DFT results

SiH2 adsorbed on bare Ir(111), coverage 0.98 per nm², reacted: split into SiH (on Ir) and H (on Ir), 1 Si-H bond opened by r2SCAN+rVV10 -> shortest Si-Ir bond length between adsorbate and surface 2.30 Å, shortest H-Ir bond length between adsorbate and surface 1.59 Å
SiClF$_2$ adspecies on the Si-terminated (011) surface of IrSi (cell axes b < a < c) by rev-vdW-DF2 (remark: some starts fell apart, so it may be short-lived) -> minimum adsorbate–surface Si–Ir distance 2.27 Å, minimum adsorbate–surface Cl–Si distance 2.37 Å, length of the longest F-Si bond within the adsorbed species 1.61 Å, internal Si-Cl bond length of the adsorbate 2.26 Å